Simulation summary

cubic As₃Ba₄ (space group #220) by DFT (LDA) => elastic shear modulus 17 GPa, Young modulus 44 GPa
hexagonal Al₁₂Os₄Pr₃ (space group #194) by DFT (r2SCAN) => elastic shear modulus 81 GPa, Young modulus 202 GPa
trigonal AlRh₃Zn₂ (space group #164) by DFT (r2SCAN) => elastic shear modulus 99 GPa, Young modulus 255 GPa
Y2WO6 (space group P2/c) by DFT (r2SCAN) => elastic shear modulus 79 GPa, Young modulus 205 GPa
monoclinic O₂Si (space group #4) by DFT (r2SCAN) => elastic shear modulus 47 GPa, Young modulus 111 GPa; vs experimental value: O2Si (amorphous): shear modulus = 30 GPa (quartz fiber), Young's modulus = 70 GPa (293 K)
trirutile Bi₂MgO₆ by r²SCAN+rVV10 => elastic shear modulus 70 GPa, Young modulus 181 GPa
Li2HfTiIr2GeSi (space group R3m) by DFT (r2SCAN) => elastic shear modulus 85 GPa, Young modulus 219 GPa
cubic F₆In₂LiMo (space group #225) by r²SCAN+U => elastic shear modulus 11 GPa, Young modulus 30 GPa
orthorhombic InO₃Sb (space group #62) by r²SCAN+rVV10 => elastic shear modulus 61 GPa, Young modulus 157 GPa
hexagonal KN₆Zr₅ (space group #187) by DFT (r2SCAN) => elastic shear modulus 109 GPa, Young modulus 273 GPa
monoclinic MoO₂ by DFT (r2SCAN) => elastic shear modulus 133 GPa, Young modulus 345 GPa
orthorhombic B₂MgOs (space group #62) by DFT (r2SCAN) => elastic shear modulus 103 GPa, Young modulus 266 GPa
monoclinic C₂Li₄LuO₄Sc₃ (space group #12) by DFT (r2SCAN) => elastic shear modulus 102 GPa, Young modulus 244 GPa
tetragonal MoO₆WZn (space group #102) by DFT (r2SCAN) => elastic shear modulus 104 GPa, Young modulus 268 GPa
hexagonal Be₃SiTi₂ (space group #194) by DFT (r2SCAN) => elastic shear modulus 105 GPa, Young modulus 253 GPa
TlCuO (space group C2/m) by r²SCAN+U => elastic shear modulus 7 GPa, Young modulus 20 GPa
tetragonal Al₄Ga₂NaPt (space group #123) by DFT (r2SCAN) => elastic shear modulus 36 GPa, Young modulus 95 GPa
orthorhombic AlO₃Tl (space group #62) by DFT (r2SCAN) => elastic shear modulus 103 GPa, Young modulus 265 GPa
CaTa3O6 (space group Immm) by DFT (r2SCAN) => elastic shear modulus 111 GPa, Young modulus 283 GPa
trigonal B₄F₂₅Mg₂Sb₃ (space group #143) by r²SCAN+rVV10 => elastic shear modulus 9 GPa, Young modulus 25 GPa
Al20Si4P15 (space group Pmma) by DFT (r2SCAN) => elastic shear modulus 49 GPa, Young modulus 124 GPa
orthorhombic CaCu₂O₄ (space group #57) by r²SCAN+U => elastic shear modulus 49 GPa, Young modulus 123 GPa
tetragonal GeMgO₆W (space group #102) by r²SCAN+U => elastic shear modulus 109 GPa, Young modulus 278 GPa
tetragonal Ba₅Pd₄S (space group #115) by DFT (r2SCAN) => elastic shear modulus 17 GPa, Young modulus 43 GPa